We ran RPBE on a cluster of 6 Fe atoms on the bare RuO₂(110) surface (no reaction with the surface) (remark: the same calculation in r2SCAN+rVV10 missed its lab check; rests on an intact structure that is metastable against reacting with the surface; the slab's magnetism may be an artefact) and found that its flat-lying to heaped or upright conversion energy is 0.00 eV.
We ran r2SCAN+rVV10 on a cluster of 2 Rh atoms on α-cristobalite SiO₂(101) terminated by 2.4 OSi(CH3)3 and 2.4 OH groups per square nanometer (no reaction with the surface) (remark: this method missed its lab check; may include a change of the surface itself; an atom lies within the surface; the two forms lie at unlike depths, so it's no preference of shape; rests on an intact structure that is metastable against reacting with the surface) and found that its flat-lying to heaped or upright conversion energy is 0.99 eV.